At the r2SCAN meta-GGA level, pyrochlore Tm$_{2}$Ru$_{2}$O$_{7}$ shows an average phonon frequency ⟨ω⟩ of 353 cm^-1, a Debye temperature from the mean phonon frequency of 677 K, a maximum phonon gap of 22 cm^-1, a vibrational energy at 0 K of 65.6 meV per atom and a constant-volume specific heat capacity at 298 K of 0.323 J/(g K).
According to r2SCAN+rVV10, Sr$_{4}$Se$_{3}$S in #166 (300 K) has a lattice thermal conductivity κ$_{L}$ of an individual 100 nm crystallite along the a axis of 6.2 W m⁻¹ K⁻¹, a grain-interior phonon thermal conductivity parallel to b at 100 nm grain size of 6.2 W m⁻¹ K⁻¹ and an intragranular κ$_{lat}$ along the c axis (grain size 100 nm) of 5.3 W m⁻¹ K⁻¹.